DFT results

Crystal & Symmetry & Theory & Calculated lowest direct bandgap [eV] \\
\hline
SrGeN$_2$ & No. 122 & GLLB-SC & 4.723 \\